Calculated properties

At the r²SCAN+rVV10 level, vacancy–substitutional complex V_Se–Zr_Mo in a freestanding 2H-MoSe2 sheet (remark: such values missed their lab check) shows an ε(1-/2-) − Ev of 1.39 eV, an Ec − ε(1-/2-) of 0.18 eV and a vacuum-referenced (-1/-2) charge transition level of -4.19 eV.

At the DD-r²SCAN level, a vacancy of Si in 3C-SiC [F-43m] (net spin 2 μB at charge 0 and 3 μB at charge -1, in a metastable form at charge 0) (remark: may be a broken-symmetry spin state) shows an ε(0/1-) − Ev of 1.53 eV and an Ec − ε(0/1-) of 1.07 eV.

According to DD-RSH-CAM, the point defect P(N) in β-trisilicon tetranitride (6h Wyckoff site, 3 Si neighbours, mean distance 1.74 Å) has an ε(1+/0) − Ev of 1.51 eV, an Ec − ε(1+/0) of 5.37 eV, an ε(0/2-) − Ev of 5.73 eV and an Ec − ε(0/2-) of 1.15 eV.

According to G0W0 from r²SCAN + r²SCAN relaxation energies, the point defect Ca(Si) in ordered Ge0.25Si0.75 [P-4m2, no. 115] (at the 2g position of the ordered alloy, a site surrounded by 2 Si and 2 Ge atoms at 2.38 Å on average) (remark: a charge may not be stable; not converged with the cell's size; not checked against measurements) has an ε(1-/2-) − Ev of 0.92 eV.

At the hybrid DFT (HSE06) level, the point defect S(O) in α-tellurium(IV) oxide (remark: the host's gap may be too narrow) shows an ε(4+/0) − Ev of 1.41 eV, an Ec − ε(4+/0) of 2.79 eV, an ε(0/2-) − Ev of 3.27 eV and an Ec − ε(0/2-) of 0.94 eV.

At the G0W0 from r²SCAN + r²SCAN relaxation energies level, the point defect Zn(i) in YAG (yttrium aluminium garnet) (remark: a lower state may be missing; a charge may not be stable; the host's gap may be too narrow; not converged with the cell's size; not checked against measurements) shows an ε(1+/0) − Ev of 5.89 eV.

At the DD-RSH-CAM level, the point defect Pd(W) in 2H-tungsten(IV) sulfide [P6_3/mmc, no. 194] (remark: less sure for a partly filled d or f shell) shows an ε(0/1-) − Ev of 0.67 eV and an Ec − ε(0/1-) of 0.95 eV.

At the hybrid DFT (HSE06) level, the point defect P(O) in α-quartz silicon(IV) oxide [P3_221, no. 154] (remark: the host's gap may be too narrow; not checked against measurements) shows an ε(3+/2+) − Ev of 1.12 eV, an Ec − ε(3+/2+) of 6.70 eV, an ε(2+/1+) − Ev of 1.93 eV, an Ec − ε(2+/1+) of 5.89 eV, an ε(1+/0) − Ev of 2.26 eV and an Ec − ε(1+/0) of 5.56 eV.

According to DFT (r2SCAN), the point defect Cr(Al) in wurtzite aluminium nitride (most stable geometry for each charge state) (remark: not checked against measurements) has an ε(0/1-) − Ev of 3.29 eV, a pressure coefficient of the energy separation from the VBM up to the (0/-1) level of 18 meV/GPa and a pressure dependence of the (0/-1) level depth below EC, d(EC − ET)/dP of 24 meV/GPa.

According to DD-r²SCAN, P on S's site in zinc-blende ZnS [F-43m] (in its lowest form at each charge) (remark: not checked against measurements) has an ε(1+/0) − Ev of 0.62 eV, a pressure coefficient of the energy separation from the VBM up to the (+1/0) level of -87 meV/GPa and a pressure dependence of the (+1/0) level depth below EC, d(EC − ET)/dP of 148 meV/GPa.

At the PBEsol on r²SCAN geometries level, an extra La atom in amorphous sp²-bonded BN (mean over cells' lowest sites) (remark: not checked against measurements; the glass is a bond-switching model; a charge between them is left out, as it didn't stay on the guest) shows an ε(3+/1+) − Ev of 0.05 eV.

At the hybrid DFT (HSE06) level, the point defect V(Hf) in hafnium(IV) oxide [Pca2_1, no. 29] (N↑ − N↓ equivalent to 1 μB at q = -3 and 0 μB at q = -4, higher-lying local minimum at q = -4) (remark: one charge is never the lowest (negative U)) shows an ε(3-/4-) − Ev of 1.91 eV and an Ec − ε(3-/4-) of 4.18 eV.